Simulation summary

We ran HSE06+D3(BJ) on a dangling bond on oxygen bridging two hafnium atoms, with hydrogen introduced, near the interface of an amorphous HfO2 film on a single layer of WSe2 (a-HfO2 side of interface 2, d = 1.4 Å) (remark: one site in one model; a lower structure may be missing; not checked against measurements) and found that its binding energy (positive if bound) relative to interstitial H 5.3 Å into the amorphous HfO2 (Fermi level at the VBM of monolayer WSe2) is 1.21 eV, its binding energy (positive if bound) relative to interstitial H 5.3 Å into the amorphous HfO2 (Fermi level at mid-gap of monolayer WSe2) is 1.21 eV and its binding energy (positive if bound) relative to interstitial H 5.3 Å into the amorphous HfO2 (Fermi level at the CBM of monolayer WSe2) is 0.78 eV.